Simulation summary

DFT (r2SCAN) gives Co$_7$W (Fm$\bar{3}$m, No. 225) a d(log moment)/d(log volume) of 0.91 and a bulk modulus of elasticity of 240 GPa.

DFT (r2SCAN) predicts that rhombohedral Co$_{17}$Th$_2$ has a d(log moment)/d(log volume) of 0.79 and a bulk modulus of elasticity of 160 GPa.

DFT (r2SCAN) predicts that RhNi$_6$Cr$_2$ (Fmmm, No. 69) has a d(log moment)/d(log volume) of 2.25 and a bulk modulus of elasticity of 185 GPa.

DFT (r2SCAN) gives Fe$_3$TiHf$_2$ (P4/mmm, No. 123) a d(log moment)/d(log volume) of 11.6 and a bulk modulus of elasticity of 149 GPa.

DFT (r2SCAN) gives AlFe$_3$Mn$_4$ (Immm, No. 71) a d(log moment)/d(log volume) of 0.87 and a bulk modulus of elasticity of 111 GPa.

r2SCAN+rVV10 predicts that NbMnSe$_4$ (P2/m, No. 10) has a d(log moment)/d(log volume) of 0.65 and a bulk modulus of elasticity of 30.8 GPa.

DFT (r2SCAN) gives AuIr$_4$Y$_5$ (P4/mmm, No. 123) a d(log moment)/d(log volume) of 4.74 and a bulk modulus of elasticity of 124 GPa.

DFT (r2SCAN) predicts that Zn$_3$Co$_2$Ti$_3$ (P$\bar{6}$2m, No. 189) has a d(log moment)/d(log volume) of 5.03 and a bulk modulus of elasticity of 134 GPa.

r2SCAN+rVV10 gives IrOF$_2$ (Pca2$_1$, No. 29) a d(log moment)/d(log volume) of 0.35 and a bulk modulus of elasticity of 66.6 GPa.

DFT (r2SCAN) gives Sr2ZnNbO6 (P21/c) a d(log moment)/d(log volume) of 0.36 and a bulk modulus of elasticity of 138 GPa.

DFT (r2SCAN) predicts that Pd$_3$CoTi$_8$ (P4/mmm, No. 123) has a d(log moment)/d(log volume) of 2.17 and a bulk modulus of elasticity of 148 GPa.

DFT (r2SCAN) predicts that Pt$_5$Co (C2/m, No. 12) has a d(log moment)/d(log volume) of 0.45 and a bulk modulus of elasticity of 249 GPa.